DFT results

MACE-MPA-0+D3(BJ) (machine-learned potential) gives Sc2STe2 [Cm] a volume of 24.9 Å³/atom. DFT (r2SCAN) predicts that HfTaV$_2$O$_8$ [C2/m, monoclinic] has a mean distance from the V site to its 6 nearest neighbours of 1.983 Å.